DFT results

r2SCAN gives He interstitial migration in indium phosphide (InP) (path: the lowest for long-range travel, charge 0) (remark: a rival form or path lies close; this method missed its lab check) a migration energy Em at ΔV/V0 = -1.5% (hydrostatic) of 0.563 eV, a migration energy Em at ΔV/V0 = +1.5% (hydrostatic) of 0.531 eV, an Em at -2% biaxial (001) in-plane strain, most favourable orientation of 0.561 eV, an Em at +2% biaxial (001) in-plane strain, most favourable orientation of 0.523 eV, a minimum hopping barrier among orientations at ε = -1% under uniaxial stress σ ∥ [110] of 0.537 eV and a minimum hopping barrier among orientations at ε = +1% under uniaxial stress σ ∥ [110] of 0.528 eV.
r2SCAN gives S interstitial migration in α-quartz germania (path: the lowest for long-range travel along one line, charge 0) (remark: a rival form or path lies close; not checked against measurements) a migration energy Em at ΔV/V0 = -1.5% (hydrostatic) of 1.001 eV, a migration energy Em at ΔV/V0 = +1.5% (hydrostatic) of 1.061 eV, a migration barrier Em (ε_biaxial = -2%, (001) plane) of 0.879 eV, a migration barrier Em (ε_biaxial = +2%, (001) plane) of 1.184 eV, a minimum hopping barrier among orientations at ε = -1% under uniaxial stress σ ∥ [100] of 1.023 eV and a minimum hopping barrier among orientations at ε = +1% under uniaxial stress σ ∥ [100] of 1.087 eV.